Computed values

When HgZn4Se2S2Te [Pm, monoclinic] is calculated with Stillinger-Weber (force field), the transverse wave speed c_T in a polycrystalline solid is 2.194 km/s and the elastic Debye temperature θ_D is 255.9 K.
We ran DFT-PBEsol on Co2Ni2Cu3 [R-3m, rhombohedral] and found that its transverse wave speed c_T in a polycrystalline solid is 3.016 km/s and its elastic Debye temperature θ_D is 455.1 K.
When Y6Pd4MgGa [I4/mmm] is calculated with SevenNet-l3i5 (machine-learned potential), the transverse wave speed c_T in a polycrystalline solid is 1.623 km/s and the elastic Debye temperature θ_D is 192.5 K.
When Nb4Mo8IrRh3 [Cm, monoclinic] is calculated with PET-MAD-S 1.6 (machine-learned potential), the transverse wave speed c_T in a polycrystalline solid is 2.895 km/s and the elastic Debye temperature θ_D is 384.5 K.
When Mo2WMn6Si3 [C2/m, monoclinic] is calculated with DFT-r2SCAN, the transverse wave speed c_T in a polycrystalline solid is 4.030 km/s and the elastic Debye temperature θ_D is 585.4 K.
When Hg6Zn5CdSe4Te8 [Fmm2, orthorhombic] is calculated with PET-MAD-S 1.6 (machine-learned potential), the transverse wave speed c_T in a polycrystalline solid is 1.598 km/s and the elastic Debye temperature θ_D is 171.2 K.
We ran DFT-PBEsol on BeZnSnGeP4 [I-4, tetragonal] and found that its transverse wave speed c_T in a polycrystalline solid is 3.489 km/s and its elastic Debye temperature θ_D is 426.3 K.
When Cr2Co5NiS8 [I-4m2] is calculated with PET-OMat-S (machine-learned potential), the transverse wave speed c_T in a polycrystalline solid is 2.303 km/s and the elastic Debye temperature θ_D is 297.9 K.
We ran Stillinger-Weber (force field) on Cd6Zn6S9Te2Se [P31m] and found that its transverse wave speed c_T in a polycrystalline solid is 2.749 km/s and its elastic Debye temperature θ_D is 317.0 K.
When Cd4Mg3ZnS2Te6 [Cm, monoclinic] is calculated with PET-OMat-S (machine-learned potential), the transverse wave speed c_T in a polycrystalline solid is 1.775 km/s and the elastic Debye temperature θ_D is 187.0 K.
We ran PET-OMat-S (machine-learned potential) on V4Mo2MnFe [Pmm2, orthorhombic] and found that its transverse wave speed c_T in a polycrystalline solid is 3.250 km/s and its elastic Debye temperature θ_D is 458.4 K.
When Ga5N3SeS2 [Pmm2, orthorhombic] is calculated with PET-OMAD-S (machine-learned potential), the transverse wave speed c_T in a polycrystalline solid is 3.317 km/s and the elastic Debye temperature θ_D is 441.9 K.
We ran DFT-PBEsol on BiSb7 [R3m, rhombohedral] and found that its transverse wave speed c_T in a polycrystalline solid is 1.866 km/s and its elastic Debye temperature θ_D is 197.2 K.
We ran DFT-r2SCAN on Sc3Cu3SeS5 [P31m, trigonal] and found that its transverse wave speed c_T in a polycrystalline solid is 3.032 km/s and its elastic Debye temperature θ_D is 381.0 K.
We ran DFT-PBEsol on Ga4BP5 [R3m, rhombohedral] and found that its transverse wave speed c_T in a polycrystalline solid is 3.798 km/s and its elastic Debye temperature θ_D is 475.4 K.
When KRbU2O6 [Fm-3m, cubic] is calculated with SevenNet-l3i5 (machine-learned potential), the transverse wave speed c_T in a polycrystalline solid is 3.027 km/s and the elastic Debye temperature θ_D is 394.8 K.